Computed values

crystal & symmetry & system & functional & remark & result \\
\hline
gas-phase ion-pair formation e⁻ + GaCl2(SMe) → GaCl(SMe)⁺ + Cl⁻ + e⁻ & - & - & B2GP-PLYP-D3(BJ)//ωB97X-D3(BJ) & not checked against measurements & thermodynamic threshold energy at 0 K 8.03 eV \\
the reaction CH3NH* → CH3* + NH* on Ni(111) & - & - & harmonic transition-state theory on rev-vdW-DF2 & this method missed its lab check on barriers & 200 °C forward rate constant, log10(k/s⁻¹) 1.5; 300 °C forward rate constant, log10(k/s⁻¹) 3.6; 400 °C forward rate constant, log10(k/s⁻¹) 5.0; log10 of the backward rate constant in site⁻¹ s⁻¹ at 300 °C and unit coverages -1.3 \\
amorphous In-Ga-Zn-O (In:Ga:Zn = 3:1:2) & - & O atom (bonded to 2 In and 1 Ga at 1.85 to 2.45 Å), sample 2, generated by quenching, no defect introduced & r²SCAN & such values missed their lab check; a learned potential made the glass & ¹⁷O quadrupolar coupling constant C_Q -3.13 MHz; η (EFG) 0.58 \\
beta-Si$_3$N$_4$ & - & Ga replacing Si, net spin moment: 1 μB for charge 0, 0 μB for charge -1 & HISS & - & mass-weighted atomic displacement between the relaxed 0 and -1 charge states 1.34 amu^½ Å; largest atomic displacement between the 0 and -1 charge states 0.10 angstrom \\
S out-diffusion at the Ir(111) surface & - & 1.7 sulfur atoms per square nanometer, reaching the best surface site from the best buried site no deeper than 2.15 Å & r²SCAN+rVV10 + harmonic transition-state theory on rescaled rev-vdW-DF2 geometries and vibrations & not checked against measurements; metastable, as a structure with a displaced host atom lies lower & log10 k (k in s⁻¹) at 200 °C 12.7; log10 k (k in s⁻¹) at 300 °C 12.8; log10 k (k in s⁻¹) at 400 °C 12.8 \\
clean (100) surface of TiN & - & reaction [C4H9S]* + ZrCl4 → Cl* + [C4H9S]ZrCl3* at a full inhibitor layer of butanethiol (bound by BuSH → C4H9S* + ½ H2; 5.6 per nm²), less one molecule per cell,, cell footprint 1.78 nm², gas pressure set to 10 Pa & transition-state theory on rev-vdW-DF2//r²SCAN+rVV10 & not checked against measurements; from a constrained structure, not a true saddle; the reference layer relaxed to a lower form; with estimated vibrations & log10 of the reactive sticking coefficient at 250 °C -14.8 \\
MeNH2 adsorbed on α-quartz SiO2(0001) with 9.7 geminal silanols per nm² & - & molecular adsorption, coverage 0.70 nm⁻² & r²SCAN+rVV10 & - & shortest donor-H-to-acceptor distance in O-H···N hydrogen bonds from the surface 1.49 angstrom; largest change in d(C–N) from the free to the adsorbed molecule 0.007 angstrom; largest change in d(C–H) from the free to the adsorbed molecule -0.006 angstrom; largest change in d(N–H) from the free to the adsorbed molecule 0.006 angstrom \\
amorphous InGaZnO4 (cooled at 270 K/ps) & - & Zn atom (bonded to 4 O; 3.72 Å from the defect) at an O vacancy (charge 0; the missing O was bonded to 1 In, 1 Ga and 2 Zn; nearest metals Ga at 1.5 Å, In at 1.9 Å, Zn at 2.2 Å, Zn at 2.5 Å and In at 3.5 Å) & r²SCAN & not checked against measurements; a learned potential made the glass; with the core hole its sign may differ & initial-state Zn 1s core-level binding energy shift relative to the Zn average in the defect-free film 0.25 eV; initial-state Zn 1s core-level binding energy shift relative to the same atom in the defect-free structure 0.08 eV \\
C & Fd$\bar{3}$m & lattice vacancy, most stable configuration of each charge state & r²SCAN & - & P$_{min}$ (q = +1, E$_F$ at VBM), lowest principal value of the elastic dipole tensor P$_{ij}$ (P > 0 for expansion) -0.7 eV; middle eigenvalue of the elastic dipole tensor, charge state +1, E$_F$ at the valence band maximum (positive for lattice expansion) -0.3 eV; maximum principal elastic dipole, charge +1, E$_F$ − E$_{VBM}$ = 0 (positive for expansion) 7.3 eV \\
amorphous In-Ga-Zn-O (In:Ga:Zn = 2:2:1) & - & O atom (bonded to 3 In and 1 Ga at 1.88 to 2.32 Å), sample 4, generated by quenching, no defect introduced & r²SCAN with semicore states & such values missed their lab check; a learned potential made the glass; the sign means little, as η is near 1 & ¹⁷O quadrupolar coupling constant C_Q 3.36 MHz \\
bare buckled-dimer Ge(100), p(2×2) cell, following chlorine adsorption to 6.3 × 10¹⁴ cm⁻² & - & reaction HCl(g) → Cl(surface) + 1/2 H2(g), surface unit cell of 1.28 nm² & r²SCAN+rVV10 & this method missed its lab check on metals & average reaction energy from zero to this coverage -1.28 eV \\
W(110)/monoclinic HfO$_2$(010)/W(110) with an excess of 5.6 O atoms nm⁻² & - & Al on W's site (in the electrode's outer plane; nearest its centre are Al at 0.0 Å, O at 1.9 Å and W at 2.7 Å) in a stack & PBEsol on r²SCAN geometries & atoms' shifts narrowly missed their lab check; one small model of the interface & defect-induced initial-state ΔE$_B$(O 1s) for one atom at a distance of 1.9 Å from the defect center -0.09 eV; initial-state W 4f core-level shift (CLS) in binding energy due to the defect for a single atom at 2.7 Å from its centre (lower in value of 2 inequivalent sites there) -0.21 eV; defect-induced W 4f XPS binding energy shift in the initial-state approximation for the one atom of the higher-valued of 2 types located 2.7 Å from the center of the defect -0.02 eV; initial-state W 4f core-level shift (CLS) in binding energy due to the defect for a single atom at 2.8 Å from its centre (lower in value of 2 inequivalent sites there) -0.20 eV; initial-state ΔBE(W 4f) due to the defect (avg. of 2 atoms, higher ΔBE of 2 site types 2.8 Å from defect center) -0.01 eV; defect-induced initial-state ΔE$_B$(W 4f) for one atom at a distance of 2.9 Å from the defect center -0.09 eV \\